{"compound": "gas-phase reaction Mn(MeCp)(CO)3 → Mn(MeCp)(CO)2 + CO", "method": "a collision-limit estimate on PBE0-D3(BJ)", "remark": "not checked against measurements; a ground state's spin is unsure", "log10 of an upper bound on the high-pressure rate constant in s⁻¹ (200 °C)": -3.2, "log10 of an upper bound on the high-pressure rate constant in s⁻¹ (300 °C)": 0.7, "log10 of an upper bound on the high-pressure rate constant in s⁻¹ (400 °C)": 3.4}
{"compound": "bare buckled-dimer Si(100)-p(2×2) vs a-Al₂O₃ (7.2 OH/nm²)", "system": "initial uptake of (tert-butyl)phosphine with no inhibitor, gas-phase precursor at a pressure of 10 Pa", "method": "transition-state theory on HSE06-D3(BJ)//r2SCAN+rVV10 (no better than guessing on published processes)", "remark": "r2SCAN+rVV10 missed its lab check on sticking probabilities; first steps on ideal surfaces, not a film's selectivity; one patch of a glass that a learned potential made; the limits are for a further step that takes 1 s or no time; the slab has a lower form; this approach missed its lab check on selectivity; uptake on Al2O3 may be too low; uptake on bare Si may be too low", "lower limit of log10 of the uptake rate on bare Si over that on Al2O3 (400 °C)": 9.2, "lower limit of log10 of the uptake rate on bare Si over that on Al2O3 (500 °C)": 6.5, "lower limit of log10 of the uptake rate on bare Si over that on Al2O3 (600 °C)": 4.7, "upper limit of log10 of the uptake rate on bare Si over that on Al2O3 (400 °C)": 16.8, "upper limit of log10 of the uptake rate on bare Si over that on Al2O3 (500 °C)": 15.6, "upper limit of log10 of the uptake rate on bare Si over that on Al2O3 (600 °C)": 14.3}
{"compound": "two-atom system of uncharged B and Ne in free space", "system": "lowest-energy state found, ratio of the interatomic potential to the unscreened nuclear repulsion", "method": "scalar-relativistic r2SCAN", "remark": "not checked against measurements", "screening function (2 Å apart)": 0.00112, "screening function (2.2 Å apart)": 0.000606, "screening function (2.4 Å apart)": 0.000296, "screening function (2.6 Å apart)": 0.000124}
{"compound": "the gas-phase dissociative electron attachment e⁻ + WO2(NH2) → WO(NH2) + O⁻", "method": "CCSD(T)//ωB97X-D3(BJ)", "remark": "not checked against measurements", "thermochemical threshold energy at 0 K [eV]": 6.11}
{"compound": "the second transition state in the aqueous cleavage of the Si-O bond of Si(OSiH3)2(OH)-OSiH3 (a cluster model of SiO2) by H2PO4⁻", "system": "3 further explicit waters, etchant at 1 mol/L, associative path; at this point: Si-O breaks and H transfer", "method": "ωB97M-V/SMD//B3LYP-D4", "Si-O Wiberg bond order (bond to the leaving group)": 0.41, "intrinsic atomic orbital charge on the central Si [e]": 1.86, "intrinsic atomic orbital charge on the leaving O [e]": -0.91}
{"compound": "the aqueous cleavage of the B-O bond of B(OH)2-OSi(OH)3 (a cluster model of borosilicate glass) by H3PO4 with H3O⁺", "system": "3 further explicit waters, etchant at 1 mol/L, its parts already together, associative path", "method": "PBE0-D3(BJ)/SMD//B3LYP-D4", "remark": "this method missed its lab check; in ωB97M-V/SMD it lies below a neighboring minimum, so is no barrier from that side", "Gibbs energy of the second transition state relative to the separated reactants (H transfer, 25 °C) [kJ/mol]": 44.3, "Gibbs energy of the third transition state relative to the separated reactants (B-O breaks, 25 °C) [kJ/mol]": 49.7}
{"compound": "antipolar orthorhombic Pbca Hf₀.₅Zr₀.₅O₂ with an aluminum cation fraction of 6.25% and a compensating oxygen-vacancy concentration of 1.56% of O sites", "system": "σ = 0, single SQS configuration, Hf₁₅Zr₁₅Al₂O₆₃", "method": "r2SCAN+rVV10", "volume per cation site [Å³]": 32.94}
{"compound": "Cp adsorbed on Si-terminated IrSi(011) (axes b < a < c)", "method": "rev-vdW-DF2", "shortest bond from adsorbate C to surface Ir [Å]": 2.22, "shortest bond from adsorbate C to surface Si [Å]": 1.93, "longest C-C bond length within the adsorbate [Å]": 1.55}
{"compound": "gas-phase negative-ion formation process CuO + e⁻ → O⁻ + Cu", "method": "ωB97M-V//ωB97X-D3(BJ)", "remark": "not checked against measurements", "thermochemical threshold energy at 0 K [eV]": 1.38}
{"compound": "gas-phase protolysis Pt(CH3)2(cod) + HCOOH → Pt(HCOO)(CH3)(cod) + CH4", "system": "cod: 1,5-cyclooctadiene", "method": "ωB97X-D3(BJ)", "reaction entropy at 298 K and 1 bar [J/(mol K)]": -27.9, "zero-point contribution to the reaction enthalpy [kJ/mol]": -2.9}
{"compound": "hydrogen interstitial near the heterointerface of an amorphous Al₂O₃ film on amorphous SiO₂", "system": "amorphous SiO₂ layer, 3.5 Å away from interface 2, bonded to 1 oxygen when the charge is +1 and to 2 aluminum when it is -1", "method": "HISS", "remark": "one site in one model; a metastable level in HSE06; its depth differs with its charge; the same calculation in HSE06 missed its lab check", "transition level above valence band of amorphous Al2O3 (0/-1) [eV]": 3.00}
{"compound": "amorphous Al₂O₃ surface with an OH density of 7.2 nm⁻²", "system": "reaction Mo(MeCp)(CO)2(NO) → Mo(MeCp)(CO)(NO)* + CO (Mo(MeCp)(CO)2(NO) = dicarbonyl(methylcyclopentadienyl)(nitrosyl)molybdenum) at a full inhibitor layer of acetic acid (bound by AcOH + OH* → C2H3O2* + H2O; 5.4 per nm²), less one molecule per cell,, 10 Pa gas pressure, 1.11 nm² cell", "method": "transition-state theory on rev-vdW-DF2//r2SCAN+rVV10", "remark": "not checked against measurements; one patch of a glass that a learned potential made; the reference layer relaxed to a lower form; the slab has a lower form; with estimated vibrations", "log10 of the rate constant of the reaction from the adsorbed state in s⁻¹ (250 °C)": -19.4}
{"compound": "reduced-density amorphous InGaZnO₄ (ρ = 5.24 g cm⁻³)", "system": "Zn atom (bonded to 5 O; to 4 O without the defect; 2.89 Å from the defect) at interstitial H (charge +1; as a hydroxyl; nearest metals Ga at 2.5 Å, Zn at 2.5 Å, Zn at 2.9 Å, In at 3.1 Å and In at 3.4 Å)", "method": "DFT-r2SCAN", "remark": "such values missed their lab check; a learned potential made the glass", "quadrupole coupling C_Q of ⁶⁷Zn [MHz]": 17.7, "field-gradient asymmetry η": 0.56}
{"compound": "aqueous [MoO2F2(OH)2]³⁻", "system": "distorted octahedral, doublet", "method": "ωB97M-V/SMD//B3LYP-D4 with no outer waters", "intrinsic atomic orbital charge on Mo [e]": 1.75, "mean intrinsic atomic orbital charge per F ligand [e]": -0.76, "mean intrinsic atomic orbital charge per hydroxide ligand [e]": -0.68, "mean intrinsic atomic orbital charge per oxo ligand [e]": -0.93, "intrinsic atomic orbital charge on the most positive H [e]": 0.361, "spin population on Mo": 0.84}
{"compound": "borosilicate glass B-O scission by HF (aqueous, cluster model B(OH)₂-OSi(OH)₃)", "system": "microsolvated by 3 extra waters, 1 mol/L etchant, associative route, not the most favorable path found", "method": "DLPNO-CCSD(T)/CBS//B3LYP-D4 plus ωB97M-V/SMD solvation", "remark": "this method missed its lab check", "Gibbs energy barrier at 25 °C (largest rise from the reactants or any minimum reached first) [kJ/mol]": 60.1}
{"compound": "LuIr3B2", "space_group": "P6/mmm", "method": "DFT-r2SCAN", "remark": "not checked against measurements; the lattice has imaginary phonons at 295 K in one or more functionals", "share of the Fermi surface area (open sheets) [%]": 25, "share of the Fermi surface area (closed electron pockets) [%]": 24, "share of the Fermi surface area (closed hole pockets) [%]": 50}